We ran DFT (PBEsol) on rhombohedral Ga$_2$PdY (No. 166) and found that its elastic Debye temperature is 288.3 K.